PBE gives Ag2Hg (P-6m2) a ΔEf of 0.08 eV/atom.
LDA gives Ge2BiGaTe5 (P3m1) a calculated band gap of 0.00 eV.
PBEsol predicts that AlB₄As₅ (R3m) has a crystallographic density Dx of 4.847 g cm⁻³, a nearest-neighbor distance averaged over all atoms of 2.101 Å, a lattice constant a of 3.471 Å, a c lattice constant of 43.81 Å and a mean distance between the As site and its first-shell neighbors of 2.103 Å.
rSCAN predicts that Ga₂Al₂As₃Sb (Pm) (remark: doubtful) has a hole effective mass mh* harmonically averaged over directions of 0.306 m_e.